* AlH(CH₃)₂(a) → AlH(CH₃)(a) + CH₃(a) on Al-terminated Al₃Ta(110) with 8.6 adsorbed CH₃O per nm², periodic surface cell of 1.4 square nanometres: harmonic transition-state theory on r²SCAN+rVV10//rev-vdW-DF2 (remark: the same calculation in rev-vdW-DF2 missed its lab check on clean surfaces' barriers; the layer has a lower arrangement that the search missed; the surface itself rearranges; the layer rearranges into a higher form than its reference, and a lower one may exist; only an estimate, as no saddle converged) common logarithm of the reaction probability per surface collision from the gas phase at 300 °C, layer blocking not included -12.3
* AlRu (No. 221), unsupported 4.01-nm-thick nanosheet with (110) faces, made, 19-atomic-layer film with current flowing along [001] at 300 K: r²SCAN (remark: not checked against measurements; a slightly lower magnetic state may exist) ballistic conductance per unit width for a Fermi level shift of -0.2 eV 65.9 G₀/nm, ballistic conductance per unit width for a Fermi level shift of -0.1 eV 64.5 G₀/nm, ballistic conductance per unit width for a Fermi level shift of +0.1 eV 58.4 G₀/nm, ballistic conductance per unit width for a Fermi level shift of +0.2 eV 50.9 G₀/nm